At the DFT-PBEsol level, a (10-10)-oriented surface of Ti3GeN2 in P63/mmc, no. 194 shows a WF of 3.40 eV.
According to DFT-r2SCAN, a (1 1 2)-oriented surface of ScIrAl5 in P4/mmm, no. 123 has a WF of 4.56 eV.
According to DFT-r2SCAN, the (100) surface of Dy2Ta3Ge4 in P21/c has a WF of 4.22 eV.
According to DFT-r2SCAN, the (102) surface of Ni5B3 in I4/mcm (no spin) has a WF of 5.11 eV.
According to DFT-r2SCAN, the (210) surface of NdCd in Pm-3m has a WF of 3.23 eV.
According to DFT-r2SCAN, a (1 3 3)-oriented surface of Y2NiRh4B4 in Fmmm, no. 69 (spin polarization neglected) has a WF of 3.94 eV.
According to DFT-PBEsol, a (1 1 2)-oriented surface of HfTaAl6 in P4/mmm, no. 123 has a WF of 4.20 eV.
According to DFT-r2SCAN, a (1 -1 1)-oriented surface of Zr7N8 in P-1, no. 2 has a WF of 2.48 eV.
At the DFT-r2SCAN level, a (2 0 1)-oriented surface of V6MnGa in Pm-3, no. 200 shows a WF of 4.28 eV.
According to DFT-r2SCAN, the (312) surface of Nb6RhPd in Pm-3 has a WF of 3.93 eV.
According to DFT-r2SCAN, the (112) surface of Tb2NiRh2 in Cmce (no spin) has a WF of 3.66 eV.
In the lab, Ti2O3 (R-3c) shows a work function of 3.9 eV (single crystal, (10-12) face, UHV cleaved). At the DFT-r2SCAN level, the (01-12) surface of corundum-type Ti2O3 in R-3c shows a WF of 2.93 eV.
According to r²SCAN+rVV10, the (01-12) surface of Li2Si in R-3m has a WF of 2.92 eV.
At the r²SCAN+rVV10 level, a (1 0 3)-oriented surface of LiSc3Pt4 in P4/mmm, no. 123 shows a WF of 3.79 eV.
According to DFT-r2SCAN, a (1 1 0)-oriented surface of Ta6NbW3 in P4/mmm, no. 123 has a WF of 4.81 eV.
At the r²SCAN+rVV10 level, a (01-15)-oriented surface of Y2Rh3Al in R-3m, no. 166 shows a WF of 3.66 eV.